Simulation summary

With HSE06 ΔSCF on r2SCAN+rVV10 geometries, we obtain for a surface In atom (bonded to 5 O, and to Cl of the adsorbate; 1.3 Å below the adsorbate-free surface's top heavy atom) beside reacted TaCl5 (split into Cl4Ta (on In and O) and Cl (on In)) on bare (111) surface of cubic bixbyite In₂O₃ (θ = 0.56 nm⁻²) (remark: its lab check passed, but had no case like this; other products may be lower) an In 3d5/2 CLS relative to the substrate component of 0.53 eV.